Calculated properties

crystal  space group  system  theory  remark  result
orthorhombic NaCuSe  #63  under 2 GPa pressure  r2SCAN  -  lowest optical phonon at the zone centre (negative if imaginary) 51.15 cm⁻¹; mean electronic relative permittivity 5.989; long-wavelength refractive index (mean over directions) 2.447
hexagonal Mo6Ge2P  #189  -  PBEsol  -  formation energy -0.24 eV/atom
rhombohedral ZnAl2SnO6  #146  -  rigid-ion Morse (force field)  -  volume 9.7 Å³/atom
cubic VMnIn2  #216  -  LDA  doubtful  net magnetic moment 0.13 μB/atom
monoclinic PbGe9  #8  -  PBEsol  -  formation energy 0.08 eV/atom
orthorhombic Sr2Ni2Si5Ge  #38  under 4 GPa pressure  PBEsol  -  volume 16.3 Å³/atom
tetragonal Ca4AsSe2Cl  #139  -  PBEsol  -  formation energy -1.88 eV/atom
trigonal TiZr2MoN4  #156  -  HSEsol  -  net magnetic moment 0.18 μB/atom
scheelite strontium tungstate  -  under uniaxial strain of +0.75% in the [110] direction  HSE06  -  theoretical smallest direct gap 6.054 eV
ZnAl2SiN4  I-42m  on the lattice of ZnAl2GeN4  HSE06  without LO-TO splitting  highest zone-center phonon frequency 787 cm-1
tetragonal LiSr2AgO4  #123  under uniaxial strain of +3% in the [001] direction  HSE06  -  theoretical band gap 2.31 eV
cubic NbRuFe4  #216  -  r2SCAN  -  volume 13.2 Å³/atom